| Compound | Space group | Case | Method | Result |
|---|---|---|---|---|
| monoclinic CuInF$_4$ | C2/m | - | GGA-PBEsol | a-axis length 6.907 Å; length of lattice vector b 7.325 Å; unit cell dimension c 3.348 Å; D$_{calc}$ 5.014 g/cm³; ⟨d$_{NN}$⟩ 2.027 Å; mean bond length at the Cu site for 2-fold coordination 1.933 Å |
| FeB-type LaSi | - | Si-site In, In doping level: 25% | LDA | a-axis length 8.392 Å; length of lattice vector b 4.066 Å; unit cell dimension c 6.052 Å; mean dopant–neighbour distance over the 2 closest atoms 2.666 Å; ΔV$_{atom}$/V$_{atom}$ 6.258 % |